Calculated properties

Formula & Symmetry & System & Method & Electron affinity χ [eV] \\
\hline
Sn2GeS2Se4 & - & nanosheet & DFT-PBEsol & 5.47 \\
CaSn2Te3 & Immm & (001) surface, 13.4 Å film & HSE03 & 4.47 \\
Li2TlCl3 & Immm & (010) facet, 7.7 Å thick film & HISS & 2.74 \\
GaAl3As3Sb & P3m1 & (11-20) facet, 8.2 Å thick film & DFT (LDA) & 3.96 \\
Li2O & Fm-3m & (311) surface, 9.7 Å film & HISS & 1.11 \\
Cs2PoI6 & Fm-3m & (111) facet, 20.3 Å thick film & GAM & 4.12 \\
Cs2RbMnO4 & Imm2 & (100) facet, 15.7 Å thick film & DFT-PBEsol & 1.85 \\
FrAsSe3 & P21 & (100) facet, 19.8 Å thick film & rMS-RPBEl & 2.85 \\
Sr2GeAsSb & P-1 & (100) facet, 13.5 Å thick film & DFT-PBEsol & 3.14 \\
MgPbSe2 & R3m & (11-20) facet, 8.0 Å thick film & mBEEF & 3.06 \\
PdTeI2 & P21/m & nanosheet, 2 layers thick & TM & 5.41 \\
CdZn4Se3Te2 & Imm2 & (010) facet, 4.2 Å thick film & DFT-r2SCAN & 3.24 \\
RbNaCdO2 & C2/c & (001) facet, 9.6 Å thick film & DFT-PBEsol & 2.20 \\
InGaNAs & R3m & (11-20) facet, 7.4 Å thick film & DFT-HSE06 & 4.34 \\
trirutile-type nickel tantalate & - & (100) facet, 9.5 Å thick film & DFT-PBEsol & 6.20 \\
MgHg2S3 & Cmc21 & (100) facet, 18.4 Å thick film & DFT-HSE06 & 4.46 \\
Cu2MoSe4 & I-42m & nanosheet, 1 layer thick & optB86b-vdW & 4.40 \\
InAl2P2As & I-4m2 & (100) surface, 6.0 Å film & r²SCAN+D4 & 4.84 \\
GaAlNSb & Cc & (010) facet, 3.7 Å thick film & DFT-r2SCAN & 3.52 \\
MgCd2Hg2S5 & I-4m2 & (100) facet, 8.3 Å thick film & HISS+SOC & 4.08 \\
Y2V2O7 & C2/m & (110) facet, 16.0 Å thick film & r²SCAN+D3(BJ) & 2.85 \\
SrMg2As2 & P-3m1 & (10-11) facet, 10.1 Å thick film & rSCAN & 2.22 \\
Pb4Cd2S3Se3 & C2/m & (010) surface, 6.2 Å film & DFT-HSE06 & 4.25 \\
Tl2Cu2HfS4 & C2/m & (010) facet, 3.7 Å thick film & DFT-r2SCAN & 4.24 \\
Sr2SiF8 & C2/m & (001) surface, 13.1 Å film & sX-LDA & 0.63 \\
CaBiO2I & Cmcm & (110) surface, 5.2 Å film & DFT-PBEsol & 2.02 \\
TeO2 & Fdd2 & (010) surface, 10.6 Å film & DFT-r2SCAN & 2.55 \\
CsNa2Bi & Fm-3m & (110) surface, 5.7 Å film & DFT-HSE06 & 1.77 \\
LiCeCu2P2 & P-3m1 & (11-20) facet, 4.0 Å thick film & optPBE-vdW & 3.33 \\
yttrium triiodide (YI3) & - & hafnium incorporated on the yttrium sublattice in a sheet, 1-in-8 replacement & HLE16 & 5.32 \\
Ba2NbN3 & C2/c & (001) surface, 13.1 Å film & DFT-PBEsol & 1.88 \\
YAgSSe & P21 & (100) facet, 12.5 Å thick film & DFT-r2SCAN & 3.46 \\